First-principles data

[RPBE] diffusion of Be along the coincidence interface between Rh(111) and Ti-terminated TiN(111), matched at 16:13 surface cells, rotated by 13.9°, TiN strained by -0.4% and -0.4% (remark: the same calculation in r2SCAN missed its lab check; an idealized interface; metastable, as the host can rebuild around the defect): migration barrier of the pair of substitutional Be and a vacancy on Rh sites (along [-101]) = 1.31 eV, migration barrier of the pair of substitutional Be and a vacancy on Rh sites (along [1-21]) = 1.31 eV